Simulation summary

## bare Mo(110), surface Mo atom (bonded to 10 Mo, and to Ru of the adsorbate; 0.1 Å above the adsorbate-free surface's top heavy atom) beside intact adsorbed (2,4-dimethylpentadienyl)(ethylcyclopentadienyl)ruthenium, coverage 0.89 per nm²
PBEsol ΔSCF on r²SCAN+rVV10 geometries results
remark: its lab check passed, but had no case like this; partly dissociated, with a bond stretched by over 18%
Mo 3d5/2 core-electron binding energy (CEBE) from EF on a scale anchored to one measured line: 227.73 eV
Mo 3d5/2 BE shift from the substrate signal: -0.17 eV